First-principles data

compound; space group; case; functional; remark; a_iso(¹⁷O) [MHz]; A_dip(¹⁷O) (A∥ = A_iso + 2A_dip) [MHz]; ¹⁷O NQCC [MHz]; local spin population from Voronoi analysis [electrons]
monoclinic hafnium(IV) oxide; P21/c, #14; (La_Hf–Al_Hf) defect complex, charge -1, spin 1/2, about C1 symmetry, nucleus: O with 3 Hf at 2.05 to 2.12 Å, 4.76 Å from the atom with the most spin; PBEsol on HSE06 geometries; this charge is never the stable one; -4.02; -4.52; -0.42; 0.028